Calculated properties

α-cristobalite SiO2(101) slab bearing 4.9 single silanols (≡Si-OH) per square nanometer of surface, band of the O-H stretch of hydrogen-bonded OH bonded to Si (one mode per cell) at the reacting site after the step O-H* + InMe3 → O-InMe2* + CH4, lateral cell size 1.6 nm² / rev-vdW-DF2 (remark: the product may have lower forms) / avg. bond length (stretching bonds) 0.993 Å